Calculated properties

Within SevenNet-0 (machine-learned potential), a neutral vanadium-on-Ir antisite (site 1 of 2) in VIr3 (I4/mmm, No. 139) (32-atom simulation cell, Ir-rich chemical potentials) is found to have an energy of formation of 1.18 eV.